Computed values

Formula; Symmetry; Theory; Result
orthorhombic Ag₃Ni₂F₇; Amm2; r2SCAN+U; ferromagnetic stabilization energy relative to the lowest competing magnetic order -7 meV per magnetic atom
orthorhombic Li₂CaH₄; Cmmm; r²SCAN; mass density 1.26 g/cm³
tetragonal Cs₂AgCuCl₆; I4/mmm; HSE; ΔH_f -1.20 eV/atom
cubic WSI; F4̄3m; r2SCAN+rVV10; "mass density 8.19 g/cm³; energy relative to the most stable decomposition products 53 meV/atom; cohesive energy of the solid 4.82 eV/atom"
cubic Cs₂SiH₆; Fm3̄m; HSE; calculated band-gap energy 3.42 eV
Li14Si3O13; C2; HSE; calculated band-gap energy 6.60 eV
orthorhombic W₂CoB₂; Immm; r2SCAN+rVV10; "mass density 14.73 g/cm³; cohesive energy of the solid 7.32 eV/atom; DOS at the Fermi level 0.468 per eV per atom"
tetragonal La₂MgPd₂; P4/mbm; r²SCAN; "mass density 6.83 g/cm³; energy relative to the most stable decomposition products -4 meV/atom; cohesive energy of the solid 4.29 eV/atom; DOS at the Fermi level 0.66 per eV per atom"